First-principles data

Compound & Symmetry & Case & Theory & Remark & Substitution energy [eV] \\
\hline
orthorhombic LiAuS & Fddd & zinc substitutional on lithium, 1 in 8 & GGA-PBE & - & 2.82 \\
rhombohedral ordered Cd$_{0.5}$Hg$_{0.5}$Te & R3m & lithium substitutional on mercury, 1 in 7 & DFT-LDA & doubtful & -0.87 \\
monoclinic ordered Ge$_{0.4}$Si$_{0.6}$ & C2/m & boron substitutional on silicon (next to 4 Ge), 1 in 18 & GGA-PBE & doubtful: it includes the strain energy of another functional's geometry & 0.81 \\
cubic Pt$_{3}$In$_{7}$ & Im$\bar{3}$m & magnesium substitutional on indium (4-fold site), 1 in 28 & PET-OMat-S (machine-learned potential) & - & -0.49 \\
rhombohedral Si (silicon) & R$\bar{3}$m & substitutional phosphorus impurity, under -2.4% of biaxial strain in the (111) plane, 1 in 32 & GGA-PBE & - & 0.03 \\
β-silicon carbide & - & nitrogen substitutional on carbon, 1 in 16 & r2SCAN meta-GGA & doubtful: it includes the strain energy of another functional's geometry & -0.37 \\
tetragonal Mo$_{4}$AlS$_{8}$ & I$\bar{4}$m2 & antimony substitutional on sulfur (3-fold site), 1 in 16 & PET-OMat-S (machine-learned potential) & - & 2.51 \\
Hf4CN3 & R-3m & B substituting for N (site 1 of 2), 1 in 12 & SevenNet-0 (machine-learned potential) & - & 2.22 \\
trigonal WMoSeSTe$_{2}$ & P3m1 & phosphorus substitutional on selenium, 1 in 4 & DFT-LDA & doubtful: it includes the strain energy of another functional's geometry & 0.88 \\
hexagonal lanthana & - & yttrium substitutional on lanthanum, 1 in 12 & GGA-PBEsol & - & -0.22 \\
hexagonal TaWSe$_{4}$ & P$\bar{6}$m2 & scandium substitutional on tantalum, 1 in 4 & PET-OMat-S (machine-learned potential) & doubtful: it includes the strain energy of another functional's geometry & -0.59 \\
zinc-blende gallium antimonide & F$\bar{4}$3m & tellurium substitutional on antimony, 1 in 16 & RPBE+D3 & doubtful: it includes the strain energy of another functional's geometry & 0.18 \\
cubic MoCo$_{2}$ & Fd$\bar{3}$m & platinum substitutional on cobalt, 1 in 16 & GGA-PBEsol & - & 0.17 \\
tetragonal CdIn$_{2}$Se$_{4}$ (cadmium indium selenide) & P$\bar{4}$2m & sulfur substitutional on selenium, 1 in 16 & MACE-MPA-0+D3(BJ) (machine-learned potential) & - & -0.14 \\
luzonite-type In$_{0.25}$Ga$_{0.75}$N & - & europium substitutional on indium, 1 in 4 & GGA-PBE & - & -0.46 \\
orthorhombic ZrRuP (zirconium ruthenium phosphide) & Pnma & arsenic substitutional on phosphorus, 1 in 8 & GGA-PBEsol & - & 0.92 \\
MoSiC2 & P-4m2 & Al substituting for Mo, 1 in 8 & GGA-PBEsol & - & -1.72 \\
monoclinic Hf$_{5}$C$_{2}$N$_{3}$ & C2/m & boron substitutional on nitrogen (site 1 of 2), 1 in 9 & GGA-PBEsol & doubtful: it includes the strain energy of another functional's geometry & 2.92 \\
fluorite-type platinum dialuminide & - & tin substitutional on aluminum, 1 in 16 & GGA-PBE & doubtful: it includes the strain energy of another functional's geometry & 0.87 \\
RbSn2AsBr2 & P-6m2 & S substituting for Br, 1 in 8 & r2SCAN meta-GGA & doubtful & 0.83 \\
rhombohedral CoNiSi$_{4}$ & R$\bar{3}$m & germanium substitutional on silicon (10-fold site), 1 in 16 & GGA-PBE & - & 0.72 \\
tetragonal Y$_{2}$PCl$_{3}$ & P4/mmm & sulfur substitutional on phosphorus, 1 in 4 & GGA-PBEsol & - & -2.24 \\
Sb6S2Se3Te4 & P1 & I substituting for Te (site 4 of 4), 1 in 8 & r2SCAN meta-GGA & doubtful: it includes the strain energy of another functional's geometry & 0.21 \\
orthorhombic TaTi$_{3}$Si$_{4}$ & Pmmm & zirconium substitutional on titanium (site 2 of 3), 1 in 12 & PET-OMAD-S (machine-learned potential) & - & 0.13 \\
orthorhombic ordered Ge$_{0.75}$Si$_{0.25}$ & Pmn2$_{1}$ & boron substitutional on silicon, 1 in 8 & GGA-PBE & doubtful: it includes the strain energy of another functional's geometry & 0.82 \\
GdB3O6 & C2/c & Y substituting for Gd, 1 in 4 & GGA-PBEsol & - & -0.13 \\
trigonal ScInGa$_{2}$O$_{6}$ & P$\bar{3}$m1 & lead substitutional on gallium, 1 in 6 & GGA-PBE & doubtful: it includes the strain energy of another functional's geometry & 3.47 \\
Hg2Zn3S5 & Cm & P substituting for S (site 2 of 5), 1 in 15 & PET-OMAD-S+D3(BJ) (machine-learned potential) & - & 2.35 \\
orthorhombic TiTaAl$_{4}$ & Amm2 & niobium substitutional on tantalum, 1 in 6 & r2SCAN meta-GGA & doubtful: it includes the strain energy of another functional's geometry & -0.38 \\
hexagonal BN (boron nitride) & P$\bar{6}$m2 & sulfur substitutional on nitrogen (site 1 of 2), 1 in 18 & DFT-LDA & doubtful: it includes the strain energy of another functional's geometry & 6.88 \\
trigonal HfVS$_{4}$ & P$\bar{3}$m1 & iron substitutional on vanadium, 1 in 4 & rev-vdW-DF2 & - & 1.90 \\
hexagonal VNbC$_{2}$ & P$\bar{6}$m2 & sulfur substitutional on carbon, 1 in 18 & GGA-PBEsol & - & -1.95 \\